GLLB-SC run on AgNCO [P21/m, monoclinic], P = 1.5 GPa finished: effective mass of electrons = 1.47 m_e
r2SCAN run on ordered RbPbP0.5As0.5 [P3m1, trigonal] finished: effective mass of electrons = 0.26 m_e
HSE06 run on Cd6Na3Rb3AsP5 [P31m, trigonal] finished: effective mass of electrons = 0.09 m_e
r2SCAN run on ZnKAs [P63/mmc, hexagonal], lattice fixed to that of RbZnAs finished: effective mass of electrons = 0.07 m_e
r2SCAN+rVV10 run on C18H8B2N4O4 [P-1], at 2 GPa (remark: doubtful) finished: effective mass of electrons = 2.10 m_e
r2SCAN+D3(BJ)-ATM run on C12H16CdN2O8 [C2/m, monoclinic] finished: effective mass of electrons = 2.30 m_e
HSE06 run on ZnPb4Se3Te2 [R-3m, rhombohedral] finished: effective mass of electrons = 0.19 m_e
r2SCAN run on MgCa2BaSi2O8 [P-3m1, trigonal] finished: effective mass of electrons = 0.44 m_e
PBEsol run on Mg5B3O9F [Cm, monoclinic] finished: effective mass of electrons = 0.46 m_e
PBEsol run on BiYC3N6 [Cm, monoclinic] (remark: doubtful) finished: effective mass of electrons = 0.81 m_e
r2SCAN run on In5LiS4Se4 [P-42m, tetragonal], -2% axial strain in the [110] direction finished: effective mass of electrons = 0.19 m_e
revTPSS run on pyrochlore Sn2La2O7, -2% axial strain in the [001] direction finished: effective mass of electrons = 0.33 m_e
LDA run on C8H12S4 [P-1, triclinic], P = 4.5 GPa finished: effective mass of electrons = 1.63 m_e
GLLB-SC run on TaLi3O4 [Pmn21, orthorhombic], P = 5 GPa finished: effective mass of electrons = 1.18 m_e
r2SCAN run on Al2ZnO4 spinel, ε_biax = +3.6% in the (111) plane finished: effective mass of electrons = 0.35 m_e
SCAN+rVV10 run on α-TeO2 [P41212], +3% biaxial strain in the (001) plane, other dimensions held finished: effective mass of electrons = 0.90 m_e
PBEsol run on CdZnSSe [R3m], +3.38% shear strain between [1-100] and [0001] finished: effective mass of electrons = 0.10 m_e
HISS run on SnZrPb2O6 [Pmm2, orthorhombic] finished: effective mass of electrons = 0.35 m_e
r2SCAN run on ordered Mg0.625Zn0.375S [Pm, monoclinic] finished: effective mass of electrons = 0.25 m_e
HSE06 run on Rb3CoH6 [Fm-3m] finished: effective mass of electrons = 0.70 m_e
rSCAN run on WGaInO6 [P-31c, trigonal] finished: effective mass of electrons = 1.45 m_e
PBEsol run on InAl2AsSb2 [Cm] finished: effective mass of electrons = 0.06 m_e
rev-vdW-DF2 run on AuAgCl4 [C2/m, monoclinic], lattice fixed to that of AgAuBr4 (remark: doubtful) finished: effective mass of electrons = 1.38 m_e
SCAN run on Na2H4InO4Cl [P4/nmm, tetragonal] finished: effective mass of electrons = 0.47 m_e